Computed values

initially bare tetragonal SrTiO3(001), TiO2-ended, after adsorbing 14.9 HCl per nm², 1.21 nm² cell / r2SCAN+rVV10 (remark: a rebuilt layer, which a real surface needn't reach; from a provisional projection) / mean ICOHP of the intact back bonds to O before the modification (lifted surface Ti bonded to 2 Cl of the added atoms) -4.84 eV / mean ICOHP of the intact back bonds to O after the modification (lifted surface Ti bonded to 2 Cl of the added atoms) -4.63 eV